compound & space group & system & theory & remark & result & experimental value \\
\hline
PdIn & Pm-3m & -1% uniaxial strain along [001] & PET-MAD-S 1.6 (machine-learned potential) & - & lowest ω$_{opt}$(Γ) (< 0 if imaginary) 131.7 cm-1 & - \\
hexagonal Ge$_5$C & P$\bar{6}$2m & - & DFT (LDA) & without LO-TO splitting & ω$_{max}$(Γ) 883 cm-1 & - \\
monoclinic Fe$_4$CoNi & Pm & - & PET-OMat-S (machine-learned potential) & - & G$_{VRH}$ 73.99 GPa; Young's modulus E in the Hill approximation 194.0 GPa & - \\
AlInN2 & P3m1 & - & GW (G0W0@PBE) & - & calculated band gap 1.86 eV & Al0.5In0.5N (alloy, wurtzite, P63mc): optical gap 2.56 eV (film, sputtered on sapphire, degenerate n-type 10^20-10^21 cm-3, Burstein-Moss shifted) \\